formula  system  method  remark  result
otherwise H-covered Ge(110)  reaction AsH2C(CH3)3(g) → AsHC(CH3)3* + H* (dissociative adsorption) at two bonded surface atoms (bare Ge and bare Ge), 1.36 nm² cell  rev-vdW-DF2//r²SCAN+rVV10  not checked against measurements  E_ads before reaction (negative = bound) -0.85 eV; reaction energy ΔE, separated reactants → product -1.24 eV
self-trapped holes (peroxide, charge state +2) in amorphous In-Ga-O (In:Ga = 1:1)  on atoms within a few Å of an O site at the VBM, initially bonded to Ga (1.85 Å), In (2.02 Å) and In (2.22 Å)  HSE  a learned potential made the glass; not checked against measurements, and a related check on crystals missed; one site in one model  (+2/0) CTL below the CBM 1.36 eV; (+2/0) CTL above the VBM 1.23 eV
gaseous SiH2I⁻  singlet, anion of: iodosilyl radical  ωB97X-D3(BJ)  -  Hirshfeld atomic charge of Si -0.28 e; Hirshfeld net atomic charge on each hydrogen -0.15 e; Hirshfeld atomic charge of I -0.42 e
the gas-phase ion-pair formation e⁻ + RuCp(dmpd) → Ru(dmpd)⁺ + Cp⁻ + e⁻  dmpd: 2,4-dimethylpentadienyl  r²SCAN-D4//ωB97X-D3(BJ)  not checked against measurements  thermodynamic threshold energy at 0 K 9.06 eV